{"compound": "freestanding (001)-oriented HfO₂ thin film 6 cation layers thick, cut from the ferroelectric orthorhombic Pca2_1 phase", "system": "polar axis along c, 3 H₂O adsorbed on each surface and 1 H⁺ transferred from the positive to the negative surface per 26 Å² cell", "method": "r²SCAN+rVV10", "remark": "the same calculation in HSE06 missed its lab check; some molecules are loosely bound and turn easily; sensitive to the arrangement of H; the k-mesh can miss a band edge", "bulk-referenced ionization potential of the positively polarized surface [eV]": 6.39, "bulk-referenced IP on the negative side of the polarization [eV]": 5.27}
{"compound": "a free-standing (111) film of 5 cation layers cut from cubic P-43m ZrO2", "system": "at +3% biaxial strain, bare, held to its symmetry", "method": "one-shot HSE06 on r²SCAN+rVV10 orbitals and geometries", "remark": "this method missed its lab check; keeps its phase only while its symmetry is held; the k-mesh can miss a band edge", "bulk-referenced ionization potential of the positively polarized surface [eV]": 8.08, "bulk-referenced IP on the negative side of the polarization [eV]": 8.00}